First-principles data

r²SCAN+rVV10 run on tetragonal AcTaS₄ in I4₁/amd, no. 141 finished: energy separation between the two highest valence bands = 0.15 eV
r²SCAN+rVV10 run on monoclinic Li₂ScBr₅ in Cm, no. 8 finished: energy separation between the two highest valence bands = 0.25 eV
DFT-r2SCAN run on orthorhombic potassium thiocyanate finished: energy separation between the two highest valence bands = 0.00 eV
DFT-r2SCAN run on RbVO2(HPO4) in Pbca finished: energy separation between the two highest valence bands = 0.00 eV
r²SCAN+rVV10 run on triclinic GaH₄Br in P1, no. 1 finished: energy separation between the two highest valence bands = 1.27 eV
r²SCAN+rVV10 run on Cs2AuHI6 in I4/mmm finished: energy separation between the two highest valence bands = 0.00 eV
DFT-r2SCAN run on triclinic Mg₂(SO₃)(SO₄) in P1̄, no. 2 finished: energy separation between the two highest valence bands = 0.01 eV
DFT-r2SCAN run on Nd3WO6(BO3) in P63 finished: energy separation between the two highest valence bands = 0.00 eV
DFT-r2SCAN run on Ca3AlP3 in P21/c finished: energy separation between the two highest valence bands = 0.00 eV
DFT-r2SCAN run on trigonal LaCuZnP₂ in P3m1, no. 156 finished: energy separation between the two highest valence bands = 0.00 eV
DFT-r2SCAN run on LiGaGe-type lithium zinc antimonide finished: energy separation between the two highest valence bands = 0.02 eV
r²SCAN+rVV10 run on triclinic C₁₈H₂₄I₂ in P1̄, no. 2 finished: energy separation between the two highest valence bands = 0.24 eV
DFT-r2SCAN run on Sr2GeO4 in Ama2 finished: energy separation between the two highest valence bands = 0.23 eV
DFT-r2SCAN run on Y2ZnTiO6 in R3 finished: energy separation between the two highest valence bands = 0.10 eV
r²SCAN+rVV10 run on triclinic C₁₁H₁₁ClN₂O₆S in P1̄, no. 2 finished: energy separation between the two highest valence bands = 0.02 eV
r²SCAN+rVV10 run on orthorhombic CsMg₃ZnAs₃ in Pmm2, no. 25 finished: energy separation between the two highest valence bands = 0.01 eV
r²SCAN+rVV10 run on Cs2(OH)Br in P21/m finished: energy separation between the two highest valence bands = 0.00 eV
r²SCAN+rVV10 run on C2H6O2 in P212121 finished: energy separation between the two highest valence bands = 0.00 eV
r²SCAN+rVV10 run on monoclinic CaYAgTe₃ in C2/m, no. 12 finished: energy separation between the two highest valence bands = 0.21 eV
DFT-r2SCAN run on hexagonal KCaLaH₆ in P6̄, no. 174 finished: energy separation between the two highest valence bands = 0.18 eV
r²SCAN+rVV10 run on tetragonal Rb₄Mg₃Br₁₀ in I4/mmm, no. 139 finished: energy separation between the two highest valence bands = 0.00 eV
r²SCAN+rVV10 run on monoclinic Sr₂SiSe₄ in P2₁/m, no. 11 finished: energy separation between the two highest valence bands = 0.19 eV
r²SCAN+rVV10 run on HgHfS2 in P3m1 finished: energy separation between the two highest valence bands = 2.91 eV
DFT-r2SCAN run on α-lead orthovanadate in C2, no. 5 finished: energy separation between the two highest valence bands = 0.61 eV
DFT-r2SCAN run on monoclinic Na₃Y₂InO₆ in C2/m, no. 12 finished: energy separation between the two highest valence bands = 0.01 eV
DFT-r2SCAN run on tetragonal RbKAu₂F₈ in I4̄, no. 82 finished: energy separation between the two highest valence bands = 0.00 eV
DFT-r2SCAN run on rhombohedral strontium hexafluorozirconate in R3̄m, no. 166 finished: energy separation between the two highest valence bands = 0.46 eV
DFT-r2SCAN run on monoclinic PbTiSiO₅ in C2/c, no. 15 finished: energy separation between the two highest valence bands = 0.98 eV
DFT-r2SCAN run on cubic K₄CaU₃O₁₂ in Im3̄m, no. 229 finished: energy separation between the two highest valence bands = 0.00 eV
DFT-r2SCAN run on monoclinic SrMgBe₂F₈ in C2/m, no. 12 finished: energy separation between the two highest valence bands = 0.34 eV
r²SCAN+rVV10 run on orthorhombic C₈H₁₇Cl₄N₃O₄Sn in Ima2, no. 46 finished: energy separation between the two highest valence bands = 0.00 eV
DFT-r2SCAN run on monoclinic potassium scandium diphosphate in P2₁/c, no. 14 finished: energy separation between the two highest valence bands = 0.00 eV